Simulation summary

* Ga3N2P2Sb (P3m1): MS-B86bl (remark: doubtful: it includes the strain energy of another functional's geometry) formation enthalpy 0.13 eV atom⁻¹
* ordered Mg0.25Cd0.75S0.75Se0.25 (Fmm2): r2SCAN meta-GGA formation enthalpy -0.90 eV atom⁻¹